Simulation summary

We ran rev-vdW-DF2 on the band of the O-H stretch of weakly hydrogen-bonded OH bonded to Al (3 modes per cell) at the reacting site before the step O-H* + SiMe3(NMe2) → O-SiMe3* + HNMe2 on saturated AlN(10-10) with one Al–OH bond per topmost Al and one N–H bond per topmost N (A_cell = 0.9 nm²) (remark: not checked against measurements) and found that its IR intensity per cell with the field normal to the surface is 38 km/mol.